Calculated properties

- Ti3Fe8Pt in #156, neutral iron vacancy (site 2 of 4), 36-site supercell, all Δμ = 0 relative to the elemental phases: SOGGA (remark: doubtful: it includes the strain energy of another functional's geometry) defect formation energy 1.91 eV
- LaScGa2 in #123, neutral lanthanum antisite on the gallium site, 32-site supercell, all Δμ = 0 relative to the elemental phases: HSE (remark: doubtful: it includes the strain energy of another functional's geometry) defect formation energy 2.07 eV
- Ta2Mo2S3Se5 in #156, neutral sulfur antisite on the selenium site (site 1 of 5), 48-site supercell, all Δμ = 0 relative to the elemental phases: TM (remark: doubtful: it includes the strain energy of another functional's geometry) defect formation energy -0.31 eV
- Sc4Ru3Pd in #123, neutral palladium vacancy, 32-site supercell, all Δμ = 0 relative to the elemental phases: HSE (remark: doubtful: it includes the strain energy of another functional's geometry) defect formation energy 2.76 eV